## CuTaNbSb3 [I212121]
PBEsol results
calculated bandgap energy: 0.00 eV

## Sc2GeTe [P6_3/mmc]
HSE06 results
calculated bandgap energy: 0.00 eV

## TaAu, (101) slab, about 8 Å thick ({221} on the underlying cubic axes), with Hg for the outermost Au
PBEsol results
calculated bandgap energy: 0.00 eV

## ordered Cd0.25Hg0.75S0.75Se0.25 [Amm2]
WC results
calculated bandgap energy: 0.00 eV